## amorphous InGaZnO4 (cooled at 3 K/ps), O atom (neighbours Ga at 1.87 Å (which has 4 O), Zn at 2.00 Å (4 O), Zn at 2.13 Å (4 O), In at 2.22 Å (6 O); 2.42 Å from the defect) at interstitial H (charge -1; as H on metal; nearest metals Zn at 1.7 Å, Zn at 1.9 Å, In at 2.2 Å, Ga at 2.7 Å and Ga at 3.1 Å)
LAK ΔSCF on r2SCAN geometries results
remark: not checked against measurements; a learned potential made the glass; usually not the lowest form at this charge; includes a lasting rearrangement of the glass; without the cell's charged background, about 0.2 eV higher per unit of positive charge
ΔBE(O 1s) relative to the O mean in the defect-free film: -0.05 eV